Computed values

PBEsol predicts that SnIr4Sc2Ge (P4/nmm, No. 129) has a bulk modulus B_0 of 210 GPa.

PBEsol gives Na2AuBi (Cmcm) a bulk modulus B_0 of 27 GPa.

r2SCAN gives Fr2NiH4 (I4/mmm) a bulk modulus B_0 of 13 GPa.

PBEsol gives BaIn4GeSi2 (P4/mmm) a bulk modulus B_0 of 48 GPa.

SevenNet-l3i5 (machine-learned potential) gives AlGaAgNaO4 (C2, No. 5) a bulk modulus B_0 of 91 GPa.

PET-OMat-S (machine-learned potential) gives SnMo2Hf (P2_1/m, No. 11) a bulk modulus B_0 of 155 GPa.

r2SCAN gives Al3Ni5 (P3m1, No. 156) a bulk modulus B_0 of 159 GPa.

r2SCAN gives Ni3Pd2PtCo4 (P4mm, No. 99) a bulk modulus B_0 of 210 GPa.